First-principles data

compound & space group & functional & lowest optical phonon at the zone centre (negative if imaginary) [cm⁻¹] & mean electronic relative permittivity & onset of strong absorption (10 per μm) [eV] & reflectance at 589 nm [%] & refractive index at 589 nm & extinction coefficient at 589 nm \\
\hline
potassium calcium antimonide KCaSb & P4/nmm, #129 & DFT (PBEsol) & 52.23 & 6.252 & 2.002 & 33.13 & 3.608 & 0.590 \\